First-principles data

With r²SCAN, we obtain for ordered K0.5Li0.5O (C2/m) a bulk modulus B of 47 GPa. Calculations on CoCr3Te6 (P-31c) with r²SCAN yield a bulk modulus B of 59 GPa. With r²SCAN+rVV10, we obtain for NiAs-type MgTe (P63/mmc) a bulk modulus B of 52 GPa. With r²SCAN+rVV10, we obtain for KTl2Fe3O6 (P21) a bulk modulus B of 38 GPa. With r²SCAN, we obtain for MnBe3 (Pmmn) a bulk modulus B of 110 GPa. With r²SCAN, we obtain for Pd8Sb (I4/mmm) a bulk modulus B of 177 GPa. Calculations on PdSi2P3 (Imm2) with r²SCAN yield a bulk modulus B of 109 GPa. Calculations on Ba3TiN3 (P63/m) with r²SCAN yield a bulk modulus B of 33 GPa. With r²SCAN+U, we obtain for CaLaFeO4 (P4/nmm) a bulk modulus B of 150 GPa. Calculations on ordered Ta0.5Nb0.5C (P63/mmc) with r²SCAN yield a bulk modulus B of 324 GPa. Calculations on BaFe2P4 (I4/mmm) with r²SCAN yield a bulk modulus B of 63 GPa. Calculations on CaCdSnGeTe4 (Pmmm) with r²SCAN+rVV10 yield a bulk modulus B of 49 GPa. Calculations on YFeBC (Pmc21) with r²SCAN yield a bulk modulus B of 136 GPa. With r²SCAN, we obtain for MgZn2CoTe4 (I-42m) a bulk modulus B of 46 GPa. With r²SCAN+U, we obtain for GaMoO3 (R-3) a bulk modulus B of 217 GPa. With r²SCAN, we obtain for BeSiO3 (R-3) a bulk modulus B of 113 GPa. Calculations on KMn2H6 (Fm-3m) with r²SCAN yield a bulk modulus B of 52 GPa. With r²SCAN, we obtain for Co8Ni6Pd3Cu11 (P4/mmm) a bulk modulus B of 191 GPa. Calculations on Na2NiScO4 (P-1) with r²SCAN yield a bulk modulus B of 119 GPa. Calculations on Mo4CrFe3Pt8 (P4/mmm) with r²SCAN yield a bulk modulus B of 240 GPa. Calculations on NbVCo (Imma) with GGA-PBEsol yield a bulk modulus B of 229 GPa. With r²SCAN+rVV10, we obtain for Ag2ZnIn (Fm-3m) a bulk modulus B of 97 GPa. Calculations on MgOs2O6 (C2/m) with r²SCAN yield a bulk modulus B of 167 GPa. With r²SCAN+U, we obtain for KCoO2 (Pna21) a bulk modulus B of 62 GPa.